| Compound | Symmetry | System | Method | Spin density integrated over the atom's Voronoi cell [electrons] |
|---|---|---|---|---|
| diamond cubic Si | Fd-3m, no. 227 | substitutional Mo atom, charge 0, spin 1, about Td symmetry, nucleus: Si with 3 Si at 2.35 Å and 1 Mo at 2.45 Å, 2.45 Å from the atom with the most spin, mean of 4 alike | PBEsol on HSE06 geometries | 0.027 |